Task: estimate the DFT (PBEsol) result for monoclinic ordered Sn0.5Si0.5O2 (C2) (ε_biax = +2.4% in the (010) plane).
Answer: m_e* 0.64 m0

Task: estimate the GW (G0W0 from PBEsol) result for 4H-SiC (P63mc) (at p = 2.5 GPa).
Answer: calculated E_g^dir 4.347 eV
In the lab, SiC (cubic, F-43m) at ambient pressure shows a smallest direct gap of 6.0 eV (300 K).

Q: What does DFT-LDA give for tetragonal MgSn3O4 (P4mm)?
A: The reciprocal of the direction-averaged inverse hole effective mass is 1.059 m0.

Q: What does r2SCAN+rVV10 give for rhombohedral Sc2MgHfO6 (R-3) (at p = 3 GPa) (remark: doubtful)?
A: The reciprocal of the direction-averaged inverse hole effective mass is 1.132 m0.

Q: What does rigid-ion Morse (force field) give for tetragonal Sr2ZrSnO6 (P4/mbm)?
A: The volume per atom is 13.8 Å^3/atom.

Q: What does DFT (PBEsol) give for monoclinic SbFeO2F2 (C2/c) (+2% biaxial strain parallel to (100), zero out-of-plane strain)?
A: The net magnetic moment μ is 0.00 μB per atom.

Q: What does PET-MAD-S 1.6 (machine-learned potential) give for trigonal Ga2AlP2Sb (P3m1) (using the Ga2AlAs2Sb cell parameters)?
A: The bulk modulus K is 49 GPa.

Q: What does DFT (PBE) give for Cd2SnGeO6 (R3) (+0.8% biaxial strain in the (0001) plane) (remark: doubtful)?
A: The reciprocal of the direction-averaged inverse hole effective mass is 2.622 m0.